{"formula": "amorphous HfO2 with 6.7 OH/nm²", "case": "reaction O-[C3H9Si]* + Hf(OiPr)4 → O-Hf(OiPr)3* + [C3H9Si]OiPr (Hf(OiPr)4 = tetraisopropoxohafnium) at a full inhibitor layer of (dimethylamino)trimethylsilane (bound by SiMe3(NMe2) + H* → SiC3H9* + C2H7N; 2.5 per nm²), 1.19 nm² cell", "xc": "r2SCAN+rVV10", "remark": "one patch of a glass that a learned potential made", "Bader charge of the reacting Si atom at the transition state [e]": 2.96, "Bader charge of the reacting Hf atom at the transition state [e]": 2.68}